DFT results

DFT (PBE) run on Ti2MoN3 in Immm finished: density of states within about 0.2 eV of the Fermi energy = 0.469 states/eV per atom
MACE-MPA-0 (machine-learned potential) run on BaHgTe2 in R-3m finished: cell volume per atom = 36.3 Å³/atom
DFT (PBEsol) run on NaLaHfTiO6 in F-43m (remark: doubtful) finished: electron effective mass = 0.60 m₀
DFT-LDA run on In2CO in P4/mmm finished: density of states within about 0.4 eV of the Fermi energy = 0.167 states/eV per atom
DFT-LDA run on MnNi3N in P4/mmm finished: magnetization M = 0.80 μB/atom
HSE06 hybrid DFT run on HfGe2SiO8 in C2/m finished: calculated energy gap = 4.37 eV
HSE06@PBE run on Ca2LaRuO6 in R-3, on the lattice of Ba2LaRuO6 finished: magnetization M = 0.30 μB/atom
r2SCAN meta-GGA run on TaNb2AsO10 in Pm finished: cell volume per atom = 13.3 Å³/atom
GFN1-xTB (tight binding) run on WSe3 in P4/ncc, -2% biaxial strain parallel to (001) finished: directionally averaged hole effective mass (harmonic mean) = 1.133 m₀, elastic strain energy = 6.427 meV per atom, direction-averaged in-plane stress σip (positive for tension) = -1.950 GPa
MACE-MPA-0+D3(BJ) (machine-learned potential) run on Al3InAs4 in P-43m, +1% uniaxial strain along [110] finished: cell volume per atom = 24.1 Å³/atom
r2SCAN+D3(BJ) run on W4SeTe7 in Pm, +1.5% biaxial strain parallel to (001) finished: cell volume per atom = 25.8 Å³/atom
PBE+D3(BJ) run on NbMo3S8 in Imm2 finished: a = 3.190 Å, lattice parameter b = 23.82 Å, cell length c = 5.526 Å, density ρ = 5.039 g/cm3, mean nearest-neighbor separation = 2.408 Å, shortest Nb–neighbor distance in the first coordination shell = 2.433 Å
DFT (PBE) run on ZnCdP2S6, atomically thin sheet, biaxially strained in plane by +2% finished: mean nearest-neighbor separation = 2.188 Å, thickness between the outermost atoms = 3.285 Å, shortest S–neighbor distance in the first coordination shell = 2.060 Å, d_max from S to its first coordination shell = 2.060 Å
DFT (PBE) run on ZnO in P4_2/mmc finished: a = 3.025 Å, cell length c = 5.411 Å, density ρ = 5.457 g/cm3, mean nearest-neighbor separation = 2.029 Å, minimum pair distance r_min around Zn sites = 2.029 Å; vs experiment: ZnO (P63mc): density = 5.6 g/cm³ (pigment)
DFT (PBEsol) run on TaWCN in Pmm2 finished: cell volume per atom = 10.5 Å³/atom
PBE+D3(BJ) run on Mo2S2SeTe in P3m1, uniaxial strain ε = +1% along [0001] finished: elastic strain energy = 0.275 meV per atom, longitudinal stress in uniaxial tension (+) or compression (−) = 0.617 GPa